Computed values

compound	system	theory	vertical offset of C above the highest atoms of the clean substrate [Å]	deviation of the carbon atom from the regular lattice position [Å]	distance from the carbon atom to its nearest ruthenium neighbor [Å]	Bader net atomic charge Q(C) [e]	largest shift in a host atom's position [Å]
C in place of one Ru atom 3.9 Å below the stepped Ru(10-15) surface	C relaxes off the site	rev-vdW-DF2	-2.37	1.82	1.98	-0.68	0.13